Calculated properties

Task: estimate the r2SCAN meta-GGA result for NaSrYH6 (P3, #143).
Answer: ΔE_hull 0.0 meV atom⁻¹, cohesive energy per atom 2.94 eV/atom and mass density 3.03 g cm⁻³